{"formula": "Cu1 Pt1 Rh1 S4", "sg": "Imma, orthorhombic", "xc": "r2SCAN + SOC", "remark": "The undoped crystal's own electrons and holes change the coefficient by 10 μV/K or more up to 10¹⁹ per cm³ at 600 K and up to 10²⁰ at 900 K, and the second set's often at heavier doping and lower temperature too. Those values, of which some even have their sign reversed, hang on the gap, and on giving electrons and holes the same relaxation time. r2SCAN usually makes a gap too narrow. HSE06 gives these bands a gap of 1.32 eV", "ratio of a-axis electrical conductivity to relaxation time at 600 K without doping [×10¹⁸ per Ω m s]": 0.043, "ratio of a-axis electrical conductivity to relaxation time at 900 K without doping [×10¹⁸ per Ω m s]": 0.62, "ratio of b-axis electrical conductivity to relaxation time at 600 K without doping [×10¹⁸ per Ω m s]": 0.039, "ratio of b-axis electrical conductivity to relaxation time at 900 K without doping [×10¹⁸ per Ω m s]": 0.59, "undoped electrical conductivity over relaxation time along the c axis at 600 K [×10¹⁸ per Ω m s]": 0.033, "undoped electrical conductivity over relaxation time along the c axis at 900 K [×10¹⁸ per Ω m s]": 0.50}
{"formula": "Cd1 Na2 Sb2 Yb1", "sg": "Pmc2_1, orthorhombic", "xc": "r2SCAN + SOC", "remark": "The undoped crystal's own electrons and holes change the coefficient by 10 μV/K or more up to 10²¹ per cm³ at 300 K, up to 10²¹ at 600 K and up to 10²¹ at 900 K, and the second set's often at heavier doping and lower temperature too. Those values, of which some even have their sign reversed, hang on the overlap, and on giving electrons and holes the same relaxation time. r2SCAN can close a real gap. HSE06 gives these bands a gap of 0.68 eV; The holes are so heavy that they may hop rather than move in bands, which the calculation assumes", "ratio of a-axis electrical conductivity to relaxation time at 300 K without doping [×10¹⁸ per Ω m s]": 9.4, "ratio of a-axis electrical conductivity to relaxation time at 600 K without doping [×10¹⁸ per Ω m s]": 34, "ratio of a-axis electrical conductivity to relaxation time at 900 K without doping [×10¹⁸ per Ω m s]": 60, "ratio of b-axis electrical conductivity to relaxation time at 300 K without doping [×10¹⁸ per Ω m s]": 8.6, "ratio of b-axis electrical conductivity to relaxation time at 600 K without doping [×10¹⁸ per Ω m s]": 25, "ratio of b-axis electrical conductivity to relaxation time at 900 K without doping [×10¹⁸ per Ω m s]": 44}
{"formula": "Ca1 Mg1 P2 Sr1", "sg": "Cmc2_1, orthorhombic", "xc": "r2SCAN + SOC", "electrical conductivity per relaxation time σ/τ of the undoped material at 900 K [×10¹⁸ per Ω m s]": 0.00073}
{"formula": "As2 Co1", "sg": "P2_1/c, monoclinic", "xc": "r2SCAN + SOC", "remark": "The undoped crystal's own electrons and holes change the coefficient by 10 μV/K or more up to 10¹⁸ per cm³ at 300 K, up to 10²⁰ at 600 K and up to 10²⁰ at 900 K, and the second set's often at heavier doping and lower temperature too. Those values, of which some even have their sign reversed, hang on the gap, and on giving electrons and holes the same relaxation time. r2SCAN usually makes a gap too narrow. HSE06 gives these bands a gap of 0.28 eV", "σ/τ (no doping, third principal direction, T = 300 K) [×10¹⁸ per Ω m s]": 0.025, "σ/τ (no doping, third principal direction, T = 600 K) [×10¹⁸ per Ω m s]": 0.85, "σ/τ (no doping, third principal direction, T = 900 K) [×10¹⁸ per Ω m s]": 3.3}
{"formula": "Pd1 Ru1 Sb2 Zr2", "sg": "I-42d, tetragonal", "xc": "r2SCAN + SOC", "remark": "The undoped crystal's own electrons and holes change the coefficient by 10 μV/K or more up to 10¹⁹ per cm³ at 900 K, and the second set's often at heavier doping and lower temperature too. Those values hang on the gap, and on giving electrons and holes the same relaxation time. HSE06 gives these bands a gap of 1.14 eV", "electrical conductivity per relaxation time σ/τ of the undoped material at 600 K [×10¹⁸ per Ω m s]": 0.0011, "electrical conductivity per relaxation time σ/τ of the undoped material at 900 K [×10¹⁸ per Ω m s]": 0.043}
{"formula": "O1 Se1 Th1", "sg": "P4/nmm, tetragonal", "xc": "r2SCAN + SOC", "remark": "The undoped crystal's own electrons and holes change the coefficient by 10 μV/K or more up to 10¹⁸ per cm³ at 900 K, and the second set's often at heavier doping and lower temperature too. Those values hang on the gap, and on giving electrons and holes the same relaxation time. r2SCAN usually makes a gap too narrow. HSE06 gives these bands a gap of 1.36 eV", "electrical conductivity per relaxation time σ/τ of the undoped material at 600 K [×10¹⁸ per Ω m s]": 0.00015, "electrical conductivity per relaxation time σ/τ of the undoped material at 900 K [×10¹⁸ per Ω m s]": 0.0077}
{"formula": "Ba3Ge2N2", "sg": "P21/m", "xc": "r2SCAN + SOC", "remark": "The undoped crystal's own electrons and holes change the coefficient by 10 μV/K or more up to 10²¹ per cm³ at 300 K, up to 10²¹ at 600 K and up to 10²¹ at 900 K, and the second set's often at heavier doping and lower temperature too. Those values, of which some even have their sign reversed, hang on the overlap, and on giving electrons and holes the same relaxation time. r2SCAN can close a real gap. HSE06 gives these bands no gap", "electrical conductivity per relaxation time σ/τ of the undoped material at 300 K [×10¹⁸ per Ω m s]": 79, "electrical conductivity per relaxation time σ/τ of the undoped material at 600 K [×10¹⁸ per Ω m s]": 79, "electrical conductivity per relaxation time σ/τ of the undoped material at 900 K [×10¹⁸ per Ω m s]": 78}
{"formula": "HfZrTiNi3PdAs4", "sg": "Pm", "xc": "r2SCAN + SOC", "remark": "The undoped crystal's own electrons and holes change the coefficient by 10 μV/K or more up to 10²⁰ per cm³ at 300 K, up to 10²¹ at 600 K and up to 10²¹ at 900 K, and the second set's often at heavier doping and lower temperature too. Those values, of which some even have their sign reversed, hang on the overlap, and on giving electrons and holes the same relaxation time. r2SCAN can close a real gap. HSE06 gives these bands no gap", "intrinsic σ/τ along the most conductive axis at 300 K [×10¹⁸ per Ω m s]": 24, "intrinsic σ/τ along the most conductive axis at 600 K [×10¹⁸ per Ω m s]": 30, "intrinsic σ/τ along the most conductive axis at 900 K [×10¹⁸ per Ω m s]": 38, "undoped σ/τ along the second-best conducting axis at 300 K [×10¹⁸ per Ω m s]": 12, "undoped σ/τ along the second-best conducting axis at 600 K [×10¹⁸ per Ω m s]": 15, "undoped σ/τ along the second-best conducting axis at 900 K [×10¹⁸ per Ω m s]": 19}